DFT results

r²SCAN+rVV10 predicts that Nb<sub>3</sub>S<sub>4</sub> [No. 164] has a C<sub>11</sub> of 236 GPa, a C<sub>12</sub> of 65.2 GPa, a C<sub>13</sub> of 28.3 GPa, a C<sub>33</sub> of 84.2 GPa, a C<sub>44</sub> of 24.7 GPa and a C<sub>14</sub> of -6.3 GPa.